amorphous InGaZnO$_4$ with a low mass density of 4.75 g cm⁻³, Zn atom (neighbours O at 1.92, 1.97 and 2.03 Å; nearest metal Ga at 2.87 Å; 3.82 Å from the defect) at an O vacancy holding one H (charge 0; as H on metal; the missing O was bonded to 1 Ga and 3 Zn; nearest metals Ga at 1.6 Å, Zn at 1.8 Å, Zn at 2.2 Å, Zn at 3.7 Å and Zn at 3.8 Å) | HSE06 on r2SCAN geometries (remark: not checked against measurements; a learned potential made the glass; the isotropic part lacks core polarization; this form is never the stable one in HSE06) | isotropic part of the ⁶⁷Zn hyperfine interaction: 139 MHz | smallest-magnitude principal value of the ⁶⁷Zn hyperfine tensor: 129 MHz | principal ⁶⁷Zn hyperfine coupling constant of intermediate magnitude: 133 MHz | principal ⁶⁷Zn HFCC (largest in magnitude): 155 MHz
α-cristobalite SiO2(101) with 4.9 single silanols per nm², reaction O-H* + Mn(EtCp)2 → O-Mn(EtCp)* + EtCpH (first ligand exchange), 1.63 nm² cell | ωB97M-V//r2SCAN+rVV10 (remark: r2SCAN+rVV10 missed its lab check on barriers; a higher saddle may lie on the way; a spin crossing wasn't calculated; the gas's spin state is unsure) | TS energy vs. separated reactants: -0.50 eV